Calculated properties

monoclinic SnCl3 (C2/m), at 4 GPa by HSEsol (remark: doubtful: the cells may differ in a second way, such as a distortion that only some of them made, so their differences needn't come from the stated change) -> calculated band gap 2.70 eV